According to HSE06@PBE, the (0001) surface plane of β-Ge3N4 (P6_3/m) (d_slab = 6.2 Å) has an electron affinity χ of 4.77 eV.
According to HSEsol, the (110) surface plane of cubic BaCl2 (d_slab = 10.3 Å) has an electron affinity χ of 1.25 eV.
According to PBEsol, the (110) surface plane of cubic BN (d_slab = 9.0 Å) has an electron affinity χ of 4.49 eV. In experiments on BN (cubic, F-43m), the electron affinity is -0.3 eV.
At the PBE level, an ultrathin sheet of PtSe2 shows an electron affinity χ of 4.33 eV.
At the PW91+U level, a (111)-oriented film of Li2Te (slab thickness of about 11 Å) shows an electron affinity χ of 1.76 eV.
According to HSE06@PBE, the (0001) surface plane of beta-Si3N4 (d_slab = 4.4 Å) has an electron affinity χ of 4.07 eV. Experiment gives Si3N4 (amorphous) an electron affinity of 2 eV.
According to SCAN, the (110) surface of rock-salt YN (Fm-3m) (6.9 Å film) has an electron affinity χ of 1.74 eV.
At the HSE06@PBE level, an ultrathin sheet of MoSTe (Cm) (layer count 2) (remark: doubtful) shows an electron affinity χ of 4.15 eV.
According to PBEsol0, a sheet of Bi2Te3 (R-3m) (3 layers) has an electron affinity χ of 4.23 eV. In experiments on Bi2Te3 (R-3m), the electron affinity is 5.2 eV.
According to TPSS, a sheet of SnZnTe2 (R3m) (1 layer) (remark: doubtful) has an electron affinity χ of 3.73 eV.
According to PBEsol+D3, an ultrathin sheet of ordered In0.5Ga0.5Se (Cm) (layer count 3) has an electron affinity χ of 4.08 eV.
At the LDA level, the (100) surface plane of ordered Cd0.2Zn0.8Se (I-4m2) (d_slab = 6.2 Å) shows an electron affinity χ of 3.98 eV.
According to HSE06@PBE, the (110) surface of NaSi2N3 (Cmc21) (9.5 Å film) has an electron affinity χ of 1.08 eV.
At the revPBE level, the (11-20) surface plane of MgLiH3 (R3c) (d_slab = 9.9 Å) shows an electron affinity χ of 2.16 eV.
According to PW91, the (100) surface plane of In2BAs3 (Imm2) (d_slab = 3.9 Å) has an electron affinity χ of 3.78 eV.
According to rSCAN, the (100) surface plane of SnSi2C3 (Imm2) (d_slab = 9.7 Å) has an electron affinity χ of 4.85 eV.
According to PBE+D3, the (11-20) surface plane of ZnMg2O3 (P-3m1) (d_slab = 7.5 Å) has an electron affinity χ of 3.44 eV.
At the PBE level, the (11-20) surface plane of Cd2AsI (R3m) (d_slab = 9.0 Å) shows an electron affinity χ of 3.91 eV.
At the PBE level, the (110) surface plane of PbGe (F-43m) (d_slab = 4.6 Å) shows an electron affinity χ of 4.00 eV.
At the optB86b-vdW level, a sheet of TaReS4 (Pm) (3 layers) (remark: doubtful) shows an electron affinity χ of 4.70 eV.
According to LDA, an ultrathin sheet of ordered Sn0.5Ge0.5Se (P2_1/m) (1 ML) has an electron affinity χ of 4.21 eV.
According to PBEsol, the (11-20) surface plane of SrGeTeS6 (P312) (d_slab = 12.7 Å) (remark: doubtful: the cells may differ in a second way, such as a distortion that only some of them made, so their differences needn't come from the stated change) has an electron affinity χ of 4.70 eV.
At the PBE level, a sheet of Hf2TeSeS2 shows an electron affinity χ of 4.95 eV.
According to PBE, the (11-20) surface plane of SnAgSe2 (R-3m) (d_slab = 8.1 Å) has an electron affinity χ of 4.67 eV.
At the LDA level, an ultrathin sheet of GaLiCl4 (C2/m) (layer count 3) shows an electron affinity χ of 4.93 eV.
According to HSE06@PBE, the (0001) surface of Bi2O3 (R-3c) (4.6 Å film) has an electron affinity χ of 2.40 eV.
At the HSE06 level, an ultrathin sheet of BiInPBr (+2% in-plane biaxial strain) (remark: doubtful) shows an electron affinity χ of 4.57 eV.
At the PBE level, a (110)-oriented film of Sc2YN3 (slab thickness ca. 9 Å, Miller indices {100} in the underlying cubic lattice, In substitution at the outermost Y positions) shows an electron affinity χ of 3.73 eV.
At the revTPSS level, the (11-20) surface plane of ordered Li2S0.5Se0.5 (R-3m) (d_slab = 8.3 Å) shows an electron affinity χ of 1.74 eV.
At the HSE06 level, the (11-20) surface of Sn2GeSi (R3m) (4.3 Å film, hydrogen-capped) shows an electron affinity χ of 2.88 eV.
According to PBE, a substitutional sulfur impurity at the selenium site in a sheet of ordered AlTe0.5Se0.5 (site fraction 1/12) (remark: doubtful) has an electron affinity χ of 3.63 eV.
At the PBE level, the (110) surface plane of rock-salt CsCl (d_slab = 17.5 Å) shows an electron affinity χ of 1.28 eV.